Calculated properties

According to hybrid DFT (HSE06), orthorhombic magnesium tungstate in Cmcm has a calculated least direct gap of 6.36 eV. In experiments on MgWO4 (wolframite, P2/c), the band gap is 4.06 eV (direct, optical absorption).
According to PBE+U, Mn7O8 in Fm-3m has a largest atomic moment of 4.26 μB, a magnetisation of 0.20 T and a lead of parallel spins over the best other order of -43 meV per magnetic atom.